{"formula": "Hg₂MgSeTe₂", "sg": "I4̄m2", "xc": "SevenNet-l3i5 (machine-learned potential)", "B0 [GPa]": 36}
{"formula": "WO₃ (tungsten(VI) oxide)", "sg": "Pm3̄m", "xc": "GGA-PBEsol", "B0 [GPa]": 247, "experiment": "WO3 (P21/c): bulk modulus 27 GPa"}
{"formula": "PtNiGeSi", "sg": "Pm", "xc": "PET-OMat-S (machine-learned potential)", "B0 [GPa]": 152}
{"formula": "Ba2LaNbO6", "sg": "C2/m", "xc": "GGA-PBEsol", "B0 [GPa]": 130}
{"formula": "La2GeSiO7", "sg": "Cm", "xc": "SevenNet-l3i5 (machine-learned potential)", "B0 [GPa]": 107}
{"formula": "PbMgSeTe", "sg": "R3m", "xc": "PET-MAD-S 1.6 (machine-learned potential)", "B0 [GPa]": 46}
{"formula": "LiLaCdAs2", "sg": "Pmmm", "xc": "PET-OMat-S (machine-learned potential)", "B0 [GPa]": 54}
{"formula": "TiMoPt₄", "sg": "F4̄3m", "xc": "EAM (force field)", "B0 [GPa]": 202}